RPBE//rev-vdW-DF2 run on H transfer from adsorbed CCHCHCHCC to the Si/Ti-terminated C54-TiSi2(131) surface (unit cell with a < b < c) to give CCCHCHCC* and H* (remark: the surface itself rearranges; a much lower path may exist) finished: forward activation barrier from the adsorbed reactant = 1.58 eV
G0W0@ωB97X-D3(BJ)//ωB97X-D3(BJ) run on gaseous TaCl4(SMe), name: tetrachloro(methanethiolato)tantalum (remark: not checked against measurements) finished: binding energy of occupied level 7 counted down from the HOMO, degenerate levels counted once = 13.1 eV, binding energy of occupied level 8 counted down from the HOMO, degenerate levels counted once = 13.7 eV, binding energy of occupied level 9 counted down from the HOMO, degenerate levels counted once = 14.1 eV, binding energy of occupied level 10 counted down from the HOMO, degenerate levels counted once = 14.7 eV, binding energy of occupied level 11 counted down from the HOMO, degenerate levels counted once = 15.6 eV, binding energy of occupied level 12 counted down from the HOMO, degenerate levels counted once = 20.6 eV